Ba2SmSbO6 in Fm-3m, n-type conduction by HSE => S at carrier concentration 1e+18 cm⁻³ and T = 600 K -461 μV K⁻¹, S at carrier concentration 1e+19 cm⁻³ and T = 600 K -268 μV K⁻¹, S at carrier concentration 1e+20 cm⁻³ and T = 600 K -118 μV K⁻¹, S at carrier concentration 1e+21 cm⁻³ and T = 600 K -79 μV K⁻¹
Sr2ZnSi2O7 in P-421m, holes by HSE06 + spin-orbit coupling => S at carrier concentration 1e+18 cm⁻³ and T = 600 K 698 μV K⁻¹, S at carrier concentration 1e+19 cm⁻³ and T = 600 K 499 μV K⁻¹, S at carrier concentration 1e+20 cm⁻³ and T = 600 K 303 μV K⁻¹, S at carrier concentration 1e+21 cm⁻³ and T = 600 K 124 μV K⁻¹
MgGa2Se2S2 in R-3m, free holes by HSE06 + spin-orbit coupling => S at carrier concentration 1e+18 cm⁻³ and T = 600 K 731 μV K⁻¹, S at carrier concentration 1e+19 cm⁻³ and T = 600 K 533 μV K⁻¹, S at carrier concentration 1e+20 cm⁻³ and T = 600 K 337 μV K⁻¹, S at carrier concentration 1e+21 cm⁻³ and T = 600 K 149 μV K⁻¹
δ-Al(OH)3, free holes by HSE06 + spin-orbit coupling (remark: The holes are so heavy that they may hop rather than move in bands, which the calculation assumes) => S at carrier concentration 1e+18 cm⁻³ and T = 600 K 875 μV K⁻¹, S at carrier concentration 1e+19 cm⁻³ and T = 600 K 676 μV K⁻¹, S at carrier concentration 1e+20 cm⁻³ and T = 600 K 478 μV K⁻¹, S at carrier concentration 1e+21 cm⁻³ and T = 600 K 281 μV K⁻¹
CsAs4F13 in I-4, free holes by HSE06 + spin-orbit coupling (remark: The holes are so heavy that they may hop rather than move in bands, which the calculation assumes) => S at carrier concentration 1e+18 cm⁻³ and T = 600 K 764 μV K⁻¹, S at carrier concentration 1e+19 cm⁻³ and T = 600 K 565 μV K⁻¹, S at carrier concentration 1e+20 cm⁻³ and T = 600 K 367 μV K⁻¹, S at carrier concentration 1e+21 cm⁻³ and T = 600 K 170 μV K⁻¹
Pd3PtS4 in P42/m, holes by HSE06 + spin-orbit coupling => S at carrier concentration 1e+18 cm⁻³ and T = 600 K 674 μV K⁻¹, S at carrier concentration 1e+19 cm⁻³ and T = 600 K 489 μV K⁻¹, S at carrier concentration 1e+20 cm⁻³ and T = 600 K 292 μV K⁻¹, S at carrier concentration 1e+21 cm⁻³ and T = 600 K 103 μV K⁻¹
LaInTeO6 in P312, electrons by HSE06 + spin-orbit coupling => S at carrier concentration 1e+18 cm⁻³ and T = 600 K -489 μV K⁻¹, S at carrier concentration 1e+19 cm⁻³ and T = 600 K -293 μV K⁻¹, S at carrier concentration 1e+20 cm⁻³ and T = 600 K -121 μV K⁻¹
Ag3(SO4)F in P-43m, n-type conduction by r2SCAN + spin-orbit coupling => S at carrier concentration 1e+18 cm⁻³ and T = 600 K -476 μV K⁻¹, S at carrier concentration 1e+19 cm⁻³ and T = 600 K -281 μV K⁻¹, S at carrier concentration 1e+20 cm⁻³ and T = 600 K -111 μV K⁻¹
NaAlO2 in Pna21, n-type conduction by r2SCAN + spin-orbit coupling => S at carrier concentration 1e+18 cm⁻³ and T = 600 K -477 μV K⁻¹, S at carrier concentration 1e+19 cm⁻³ and T = 600 K -282 μV K⁻¹, S at carrier concentration 1e+20 cm⁻³ and T = 600 K -112 μV K⁻¹
CuS2F in C2221, n-type conduction by r2SCAN + spin-orbit coupling (remark: The undoped crystal's own electrons and holes change the coefficient by 10 μV/K or more up to 10²¹ per cm³ at 300 K, up to 10²¹ at 600 K and up to 10²¹ at 900 K, and the second set's often at heavier doping and lower temperature too. Those values hang on the overlap, and on giving electrons and holes the same relaxation time. r2SCAN can close a real gap. HSE06 gives these bands no gap) => S at carrier concentration 1e+18 cm⁻³ and T = 600 K -8 μV K⁻¹, S at carrier concentration 1e+19 cm⁻³ and T = 600 K -8 μV K⁻¹, S at carrier concentration 1e+20 cm⁻³ and T = 600 K -9 μV K⁻¹, S at carrier concentration 1e+21 cm⁻³ and T = 600 K -12 μV K⁻¹
HfRuIrAl in F-43m, holes by r2SCAN + spin-orbit coupling (remark: The undoped crystal's own electrons and holes change the coefficient by 10 μV/K or more up to 10¹⁹ per cm³ at 300 K, up to 10¹⁹ at 600 K and up to 10²⁰ at 900 K, and the second set's often at heavier doping and lower temperature too. Those values, of which some even have their sign reversed, hang on the gap, and on giving electrons and holes the same relaxation time. HSE06 gives these bands a gap of 0.49 eV) => S at carrier concentration 1e+18 cm⁻³ and T = 600 K -24 μV K⁻¹, S at carrier concentration 1e+19 cm⁻³ and T = 600 K 12 μV K⁻¹, S at carrier concentration 1e+20 cm⁻³ and T = 600 K 96 μV K⁻¹
Ca3Cu2Zn2P4 in P-3m1, n-type conduction by HSE06 + spin-orbit coupling => S at carrier concentration 1e+18 cm⁻³ and T = 600 K -587 μV K⁻¹, S at carrier concentration 1e+19 cm⁻³ and T = 600 K -459 μV K⁻¹, S at carrier concentration 1e+20 cm⁻³ and T = 600 K -269 μV K⁻¹, S at carrier concentration 1e+21 cm⁻³ and T = 600 K -114 μV K⁻¹
NaAlSi in P4/nmm, electrons by r2SCAN + spin-orbit coupling (remark: The undoped crystal's own electrons and holes change the coefficient by 10 μV/K or more up to 10²⁰ per cm³ at 300 K, up to 10²⁰ at 600 K and up to 10²⁰ at 900 K, and the second set's often at heavier doping and lower temperature too. Those values, of which some even have their sign reversed, hang on the overlap, and on giving electrons and holes the same relaxation time. r2SCAN can close a real gap. HSE06 gives these bands no gap) => S at carrier concentration 1e+18 cm⁻³ and T = 600 K 55 μV K⁻¹, S at carrier concentration 1e+19 cm⁻³ and T = 600 K 54 μV K⁻¹, S at carrier concentration 1e+20 cm⁻³ and T = 600 K 48 μV K⁻¹, S at carrier concentration 1e+21 cm⁻³ and T = 600 K -44 μV K⁻¹
monoclinic SiAs in C2/m, electrons by HSE06 + spin-orbit coupling => S at carrier concentration 1e+18 cm⁻³ and T = 600 K -630 μV K⁻¹, S at carrier concentration 1e+19 cm⁻³ and T = 600 K -433 μV K⁻¹, S at carrier concentration 1e+20 cm⁻³ and T = 600 K -251 μV K⁻¹, S at carrier concentration 1e+21 cm⁻³ and T = 600 K -109 μV K⁻¹
2-MnP4 in P-1, holes by r2SCAN + spin-orbit coupling (remark: The undoped crystal's own electrons and holes change the coefficient by 10 μV/K or more up to 10¹⁸ per cm³ at 600 K and up to 10²⁰ at 900 K, and the second set's often at heavier doping and lower temperature too. Those values, of which some even have their sign reversed, hang on the gap, and on giving electrons and holes the same relaxation time. r2SCAN usually makes a gap too narrow. HSE06 gives these bands a gap of 1.52 eV) => S at carrier concentration 1e+18 cm⁻³ and T = 600 K 436 μV K⁻¹, S at carrier concentration 1e+19 cm⁻³ and T = 600 K 511 μV K⁻¹, S at carrier concentration 1e+20 cm⁻³ and T = 600 K 324 μV K⁻¹, S at carrier concentration 1e+21 cm⁻³ and T = 600 K 162 μV K⁻¹
Sc(NH3)Cl3 in P-1, free holes by r2SCAN + spin-orbit coupling => S at carrier concentration 1e+18 cm⁻³ and T = 600 K 730 μV K⁻¹, S at carrier concentration 1e+19 cm⁻³ and T = 600 K 532 μV K⁻¹, S at carrier concentration 1e+20 cm⁻³ and T = 600 K 335 μV K⁻¹, S at carrier concentration 1e+21 cm⁻³ and T = 600 K 154 μV K⁻¹
α-Li3N, n-type conduction by r2SCAN + spin-orbit coupling => S at carrier concentration 1e+18 cm⁻³ and T = 600 K -552 μV K⁻¹, S at carrier concentration 1e+19 cm⁻³ and T = 600 K -360 μV K⁻¹, S at carrier concentration 1e+20 cm⁻³ and T = 600 K -193 μV K⁻¹, S at carrier concentration 1e+21 cm⁻³ and T = 600 K -66 μV K⁻¹
Sr(ClO3)2 in Fdd2, electrons by HSE06 + spin-orbit coupling => S at carrier concentration 1e+18 cm⁻³ and T = 600 K -737 μV K⁻¹, S at carrier concentration 1e+19 cm⁻³ and T = 600 K -539 μV K⁻¹, S at carrier concentration 1e+20 cm⁻³ and T = 600 K -342 μV K⁻¹, S at carrier concentration 1e+21 cm⁻³ and T = 600 K -155 μV K⁻¹
Ti3Sn7O20 in Cmmm, n-type conduction by HSE06 + spin-orbit coupling => S at carrier concentration 1e+18 cm⁻³ and T = 600 K -661 μV K⁻¹, S at carrier concentration 1e+19 cm⁻³ and T = 600 K -463 μV K⁻¹, S at carrier concentration 1e+20 cm⁻³ and T = 600 K -271 μV K⁻¹, S at carrier concentration 1e+21 cm⁻³ and T = 600 K -102 μV K⁻¹
BiRhSe in P213, free holes by HSE06 + spin-orbit coupling => S at carrier concentration 1e+18 cm⁻³ and T = 600 K 413 μV K⁻¹, S at carrier concentration 1e+19 cm⁻³ and T = 600 K 409 μV K⁻¹, S at carrier concentration 1e+20 cm⁻³ and T = 600 K 225 μV K⁻¹, S at carrier concentration 1e+21 cm⁻³ and T = 600 K 85 μV K⁻¹
ordered Hf0.5Ti0.5O2 in P1, n-type conduction by r2SCAN + spin-orbit coupling (remark: The electrons are so heavy that they may hop rather than move in bands, which the calculation assumes) => S at carrier concentration 1e+18 cm⁻³ and T = 600 K -770 μV K⁻¹, S at carrier concentration 1e+19 cm⁻³ and T = 600 K -571 μV K⁻¹, S at carrier concentration 1e+20 cm⁻³ and T = 600 K -373 μV K⁻¹, S at carrier concentration 1e+21 cm⁻³ and T = 600 K -173 μV K⁻¹
MgHgZn2S4 in I-42m, free holes by HSE06 + spin-orbit coupling => S at carrier concentration 1e+18 cm⁻³ and T = 600 K 696 μV K⁻¹, S at carrier concentration 1e+19 cm⁻³ and T = 600 K 498 μV K⁻¹, S at carrier concentration 1e+20 cm⁻³ and T = 600 K 305 μV K⁻¹, S at carrier concentration 1e+21 cm⁻³ and T = 600 K 140 μV K⁻¹
Ag2MgScF7 in Imm2, holes by r2SCAN + spin-orbit coupling (remark: The holes are so heavy that they may hop rather than move in bands, which the calculation assumes) => S at carrier concentration 1e+18 cm⁻³ and T = 600 K 817 μV K⁻¹, S at carrier concentration 1e+19 cm⁻³ and T = 600 K 618 μV K⁻¹, S at carrier concentration 1e+20 cm⁻³ and T = 600 K 419 μV K⁻¹, S at carrier concentration 1e+21 cm⁻³ and T = 600 K 217 μV K⁻¹
Ag3TaSe2S2 in Cmm2, n-type conduction by r2SCAN + spin-orbit coupling => S at carrier concentration 1e+18 cm⁻³ and T = 600 K -707 μV K⁻¹, S at carrier concentration 1e+19 cm⁻³ and T = 600 K -509 μV K⁻¹, S at carrier concentration 1e+20 cm⁻³ and T = 600 K -312 μV K⁻¹, S at carrier concentration 1e+21 cm⁻³ and T = 600 K -118 μV K⁻¹
Y3O3S in R-3, holes by r2SCAN + spin-orbit coupling (remark: The undoped crystal's own electrons and holes change the coefficient by 10 μV/K or more up to 10¹⁸ per cm³ at 600 K and up to 10¹⁹ at 900 K, and the second set's often at heavier doping and lower temperature too. Those values, of which some even have their sign reversed, hang on the gap, and on giving electrons and holes the same relaxation time. r2SCAN usually makes a gap too narrow. HSE06 gives these bands a gap of 1.39 eV) => S at carrier concentration 1e+18 cm⁻³ and T = 600 K 780 μV K⁻¹, S at carrier concentration 1e+19 cm⁻³ and T = 600 K 598 μV K⁻¹, S at carrier concentration 1e+20 cm⁻³ and T = 600 K 400 μV K⁻¹, S at carrier concentration 1e+21 cm⁻³ and T = 600 K 197 μV K⁻¹
Ge2O3 in R-3, free holes by r2SCAN + spin-orbit coupling => S at carrier concentration 1e+18 cm⁻³ and T = 600 K 544 μV K⁻¹, S at carrier concentration 1e+19 cm⁻³ and T = 600 K 347 μV K⁻¹, S at carrier concentration 1e+20 cm⁻³ and T = 600 K 165 μV K⁻¹, S at carrier concentration 1e+21 cm⁻³ and T = 600 K 74 μV K⁻¹
Ag2ZnSnTe3S in Cm, n-type conduction by r2SCAN + spin-orbit coupling (remark: The undoped crystal's own electrons and holes change the coefficient by 10 μV/K or more up to 10¹⁸ per cm³ at 300 K, up to 10¹⁹ at 600 K and up to 10²⁰ at 900 K, and the second set's often at heavier doping and lower temperature too. Those values hang on the gap, and on giving electrons and holes the same relaxation time. r2SCAN usually makes a gap too narrow. HSE06 gives these bands a gap of 0.39 eV) => S at carrier concentration 1e+18 cm⁻³ and T = 600 K -45 μV K⁻¹, S at carrier concentration 1e+19 cm⁻³ and T = 600 K -106 μV K⁻¹, S at carrier concentration 1e+20 cm⁻³ and T = 600 K -116 μV K⁻¹
BaCu2SnSeS3 in P1, n-type conduction by r2SCAN + spin-orbit coupling => S at carrier concentration 1e+18 cm⁻³ and T = 600 K -442 μV K⁻¹, S at carrier concentration 1e+19 cm⁻³ and T = 600 K -250 μV K⁻¹, S at carrier concentration 1e+20 cm⁻³ and T = 600 K -100 μV K⁻¹, S at carrier concentration 1e+21 cm⁻³ and T = 600 K -49 μV K⁻¹
SrTa2V2O11 in Cm, free holes by HSE06 + spin-orbit coupling => S at carrier concentration 1e+18 cm⁻³ and T = 600 K 757 μV K⁻¹, S at carrier concentration 1e+19 cm⁻³ and T = 600 K 559 μV K⁻¹, S at carrier concentration 1e+20 cm⁻³ and T = 600 K 362 μV K⁻¹, S at carrier concentration 1e+21 cm⁻³ and T = 600 K 180 μV K⁻¹
Sr6TeSe5 in C2/m, free holes by HSE06 + spin-orbit coupling => S at carrier concentration 1e+18 cm⁻³ and T = 600 K 590 μV K⁻¹, S at carrier concentration 1e+19 cm⁻³ and T = 600 K 392 μV K⁻¹, S at carrier concentration 1e+20 cm⁻³ and T = 600 K 204 μV K⁻¹, S at carrier concentration 1e+21 cm⁻³ and T = 600 K 65 μV K⁻¹
Ba2LaZn2TaO8 in P4/mmm, holes by r2SCAN + spin-orbit coupling (remark: The undoped crystal's own electrons and holes change the coefficient by 10 μV/K or more up to 10¹⁸ per cm³ at 300 K, up to 10¹⁹ at 600 K and up to 10²⁰ at 900 K, and the second set's often at heavier doping and lower temperature too. Those values, of which some even have their sign reversed, hang on the gap, and on giving electrons and holes the same relaxation time. r2SCAN usually makes a gap too narrow. HSE06 gives these bands a gap of 1.27 eV) => S at carrier concentration 1e+18 cm⁻³ and T = 600 K -46 μV K⁻¹, S at carrier concentration 1e+19 cm⁻³ and T = 600 K 133 μV K⁻¹, S at carrier concentration 1e+20 cm⁻³ and T = 600 K 218 μV K⁻¹, S at carrier concentration 1e+21 cm⁻³ and T = 600 K 59 μV K⁻¹
ordered BeTe0.5Se0.5 in P-4m2, free holes by r2SCAN + spin-orbit coupling => S at carrier concentration 1e+18 cm⁻³ and T = 600 K 514 μV K⁻¹, S at carrier concentration 1e+19 cm⁻³ and T = 600 K 323 μV K⁻¹, S at carrier concentration 1e+20 cm⁻³ and T = 600 K 170 μV K⁻¹, S at carrier concentration 1e+21 cm⁻³ and T = 600 K 68 μV K⁻¹